{"compound": "Sc6RhAg5", "space_group": "Cmmm", "method": "DFT (r2SCAN)", "interband ε2 (0.5 eV)": 60, "interband ε2 (0.75 eV)": 21, "interband ε2 (1 eV)": 12, "interband ε2 (1.25 eV)": 8.6, "interband ε2 (1.5 eV)": 8.6, "interband ε2 (2 eV)": 6.5}